First-principles data

We ran PET-OMAD-S (machine-learned potential) on tetragonal Sc₃ZnGa₂ (P4/mmm) and found that its elastic constant C44 is 74.45 GPa, its ν (Hill average) is 0.272, its longitudinal acoustic velocity (polycrystalline average) is 5.153 km/s, its vt (polycrystal) is 2.883 km/s and its ΘD (elastic) is 364.2 K.

When tetragonal BaZn₂AgSi (I4mm) is calculated with PET-OMAD-S (machine-learned potential), the elastic constant C44 is 32.40 GPa, the ν (Hill average) is 0.378, the longitudinal acoustic velocity (polycrystalline average) is 3.441 km/s, the vt (polycrystal) is 1.522 km/s and the ΘD (elastic) is 185.4 K.

We ran PET-MAD-S 1.6 (machine-learned potential) on tetragonal RbNaMg₂P₂ (P4mm) and found that its elastic constant C44 is 12.62 GPa, its ν (Hill average) is 0.203, its longitudinal acoustic velocity (polycrystalline average) is 4.529 km/s, its vt (polycrystal) is 2.767 km/s and its ΘD (elastic) is 310.2 K.

We ran PET-MAD-S 1.6 (machine-learned potential) on BeZn5Se6 (P3m1) and found that its elastic constant C44 is 26.66 GPa, its ν (Hill average) is 0.285, its longitudinal acoustic velocity (polycrystalline average) is 4.504 km/s, its vt (polycrystal) is 2.471 km/s and its ΘD (elastic) is 293.4 K.

When SrCa2Bi2 (P-3m1) is calculated with PET-OMat-S+D3(BJ) (machine-learned potential), the elastic constant C44 is 23.16 GPa, the ν (Hill average) is 0.271, the longitudinal acoustic velocity (polycrystalline average) is 3.068 km/s, the vt (polycrystal) is 1.719 km/s and the ΘD (elastic) is 171.2 K.

We ran PET-OMAD-S (machine-learned potential) on BeGaAlSe4 (I-4) and found that its elastic constant C44 is 40.77 GPa, its ν (Hill average) is 0.242, its longitudinal acoustic velocity (polycrystalline average) is 4.401 km/s, its vt (polycrystal) is 2.569 km/s and its ΘD (elastic) is 302.9 K.

When hexagonal LaZnSi (P6₃/mmc) is calculated with PET-OMat-S (machine-learned potential), the elastic constant C44 is 59.54 GPa, the ν (Hill average) is 0.205, the longitudinal acoustic velocity (polycrystalline average) is 5.071 km/s, the vt (polycrystal) is 3.090 km/s and the ΘD (elastic) is 359.4 K.

We ran PET-MAD-S 1.6 (machine-learned potential) on tetragonal AgGa₂SbSe₂ (I-4m2) and found that its elastic constant C44 is 22.84 GPa, its ν (Hill average) is 0.329, its longitudinal acoustic velocity (polycrystalline average) is 3.719 km/s, its vt (polycrystal) is 1.877 km/s and its ΘD (elastic) is 210.1 K.

When cubic MgZrIrAl (F-43m) is calculated with HSE06, the elastic constant C44 is 106.5 GPa, the ν (Hill average) is 0.301, the longitudinal acoustic velocity (polycrystalline average) is 5.424 km/s, the vt (polycrystal) is 2.892 km/s and the ΘD (elastic) is 378.5 K.

When tetragonal Ag₂CaSiTe₄ (I-42m) is calculated with MACE-MPA-0 (machine-learned potential), the elastic constant C44 is 12.90 GPa, the ν (Hill average) is 0.361, the longitudinal acoustic velocity (polycrystalline average) is 3.064 km/s, the vt (polycrystal) is 1.429 km/s and the ΘD (elastic) is 148.2 K.

When trigonal In₅GaAs₃Sb₃ (P3m1) is calculated with PBEsol, the elastic constant C44 is 20.66 GPa, the ν (Hill average) is 0.298, the Vickers hardness (empirical model) is 3.428 GPa, the longitudinal acoustic velocity (polycrystalline average) is 3.749 km/s, the vt (polycrystal) is 2.011 km/s and the ΘD (elastic) is 214.2 K.

We ran PET-OMat-S (machine-learned potential) on rhombohedral SnGe₂C (R3m) and found that its elastic constant C44 is 37.65 GPa, its ν (Hill average) is 0.243, its Vickers hardness (empirical model) is 7.225 GPa, its longitudinal acoustic velocity (polycrystalline average) is 4.954 km/s, its vt (polycrystal) is 2.887 km/s and its ΘD (elastic) is 351.5 K.

When cubic Co₃PtN (Pm-3m) is calculated with PBEsol, the elastic constant C44 is 100.3 GPa, the maximum local spin moment is 1.484 μ_B, the ν (Hill average) is 0.309, the longitudinal acoustic velocity (polycrystalline average) is 5.885 km/s, the vt (polycrystal) is 3.093 km/s and the ΘD (elastic) is 469.7 K.

We ran SevenNet-0 (machine-learned potential) on trigonal BaPdAsO₆ (P312) and found that its elastic constant C44 is 31.28 GPa, its ν (Hill average) is 0.340, its longitudinal acoustic velocity (polycrystalline average) is 5.085 km/s, its vt (polycrystal) is 2.502 km/s and its ΘD (elastic) is 338.4 K.

When tetragonal Mg₂ZnNi (P4/mmm) is calculated with PET-OMat-S (machine-learned potential), the elastic constant C44 is 65.98 GPa, the ν (Hill average) is 0.301, the longitudinal acoustic velocity (polycrystalline average) is 4.969 km/s, the vt (polycrystal) is 2.650 km/s and the ΘD (elastic) is 352.1 K.

We ran SevenNet-0 (machine-learned potential) on tetragonal K₂AlInTe₄ (I-42m) and found that its elastic constant C44 is 4.81 GPa, its ν (Hill average) is 0.293, its longitudinal acoustic velocity (polycrystalline average) is 2.281 km/s, its vt (polycrystal) is 1.234 km/s and its ΘD (elastic) is 125.0 K.